{"compound": "lone Si ad-atom on Ru(10-10)", "method": "transition-state theory on r2SCAN+rVV10 with PBEsol's prefactor", "remark": "this method missed its lab check on barriers; the slab's magnetism may be an artefact", "rate per path of hopping in the second easiest direction (25 °C) [s⁻¹]": 2e-10, "rate per path of hopping in the second easiest direction (100 °C) [s⁻¹]": 6.2e-06, "rate per path of hopping in the second easiest direction (250 °C) [s⁻¹]": 0.82, "rate per path of hopping in the second easiest direction (400 °C) [s⁻¹]": 560}